DFT results

NaKTe in Pnma, Sb_Te, in the growth limit that most favours this defect; r2SCAN+rVV10 with HSE06 band edges; defect formation energy of the +3 charge state for E_F at the valence band edge: 0.38 eV; defect formation energy of the +2 charge state for E_F at the valence band edge: 0.52 eV; defect formation energy of the +1 charge state for E_F at the valence band edge: 0.32 eV; defect formation energy of the 0 charge state for E_F at the valence band edge: 0.72 eV; defect formation energy of the -1 charge state for E_F at the valence band edge: 2.18 eV
Zn2Si2AsP3 in C2, Al_Si, in the growth limit that most favours this defect; r2SCAN with HSE06 band edges; defect formation energy of the 0 charge state for E_F at the valence band edge: 1.01 eV; defect formation energy of the -1 charge state for E_F at the valence band edge: 1.05 eV
barium zinc diphosphate (BaZnP2O7) in P-1, Zn_Ba, in the growth limit that most favours this defect; r2SCAN with HSE06 band edges; defect formation energy of the +2 charge state for E_F at the valence band edge: 0.61 eV; defect formation energy of the +1 charge state for E_F at the valence band edge: 0.46 eV; defect formation energy of the 0 charge state for E_F at the valence band edge: 1.65 eV; defect formation energy of the -1 charge state for E_F at the valence band edge: 6.35 eV; defect formation energy of the -2 charge state for E_F at the valence band edge: 11.67 eV
Zn2La2O5 in Pnma, H_i, in the growth limit that most favours this defect; r2SCAN with HSE06 band edges; defect formation energy of the +1 charge state for E_F at the valence band edge: -0.50 eV; defect formation energy of the -1 charge state for E_F at the valence band edge: 3.22 eV